DFT results

crystal & symmetry & system & method & remark & result \\
\hline
4H-SiC & - & pair made of substitutional Ti on the Si site and substitutional Cl on the C site, 4H polytype, charge +2, spin 1/2, on the quasi-cubic site of C and the quasi-cubic site of Si, about Cs symmetry, nucleus: Ti with 4 C at 1.96 to 2.34 Å, 1 Cl at 2.42 Å and 1 Si at 2.62 Å, part of the defect and with the most spin & HSE06 & transition-metal guests' couplings missed their lab check; much of the isotropic part may be the PAW potential's error; the orbital term is left out, and may be large & isotropic hyperfine parameter a for ⁴⁷Ti 35.8 MHz \\
beta-Si₃N₄ & - & pair made of substitutional Ti on the Si site and substitutional P on the Si site, charge 0, spin 1/2, about C1 symmetry, nucleus: Ti with 4 N at 1.91 to 1.98 Å, part of the defect and with the most spin & HSE06 & transition-metal guests' couplings missed their lab check; much of the isotropic part may be the PAW potential's error; the orbital term is left out, and may be large & isotropic hyperfine parameter a for ⁴⁷Ti 31.6 MHz \\
MgO & - & pair made of substitutional Ti on the Mg site and substitutional Ga on the Mg site, charge 0, spin 1/2, about C2v symmetry, nucleus: Ti with 6 O at 2.05 to 2.34 Å, part of the defect and with the most spin & DD-PBE0 on HSE06 geometries & transition-metal guests' couplings missed their lab check; this charge is never the stable one; much of the isotropic part may be the PAW potential's error; the orbital term is left out, and may be large & isotropic hyperfine parameter a for ⁴⁷Ti 36.7 MHz \\
rutile TiO₂ & P4₂/mnm, tetragonal & pair made of an O-site vacancy and substitutional Mg on the Ti site, charge -1, spin 1/2, about C1 symmetry, nucleus: Ti with 6 O at 1.91 to 2.03 Å, 3.53 Å from the atom with the most spin, mean of 2 alike & HSE06 & hardly checked against measurements for such a metal; much of the isotropic part may be the PAW potential's error; the orbital term is left out, and may be large & isotropic hyperfine parameter a for ⁴⁷Ti -2.21 MHz \\
HfSiO4 & I41/amd & P on Si's site next to Ti on Hf's site, charge -3, spin 1, about C1 symmetry, nucleus: Ti with 7 O at 2.10 to 2.44 Å, part of the defect and with the most spin & PBEsol on HSE06 geometries & transition-metal guests' couplings missed their lab check; much of the isotropic part may be the PAW potential's error; the orbital term is left out, and may be large & isotropic hyperfine parameter a for ⁴⁷Ti 30.0 MHz \\
monoclinic Ga₂O₃ & - & pair made of a Ga-site vacancy and substitutional Ti on the Ga site, charge +1, spin 1/2, on the Ga site with 4 O at a mean 1.84 Å and the Ga site with 4 O at a mean 1.84 Å, about C2 symmetry, nucleus: Ti with 6 O at 1.86 to 2.05 Å, part of the defect, 3.67 Å from the atom with the most spin & DD-PBE0 on HSE06 geometries & transition-metal guests' couplings missed their lab check; the ground state is unsure; may be spin-contaminated & isotropic hyperfine parameter a for ⁴⁷Ti -4.03 MHz; dipolar hyperfine constant T for ⁴⁷Ti (A∥ = a_iso + 2T) 0.36 MHz \\
AlN & - & pair made of substitutional Zr on the Al site and substitutional Ti on the Al site, charge +1, spin 1/2, about Cs symmetry, nucleus: Ti with 4 N at 1.94 to 2.07 Å, part of the defect and with the most spin & PBEsol on HSE06 geometries & transition-metal guests' couplings missed their lab check; much of the isotropic part may be the PAW potential's error; the orbital term is left out, and may be large & isotropic hyperfine parameter a for ⁴⁷Ti 22.8 MHz \\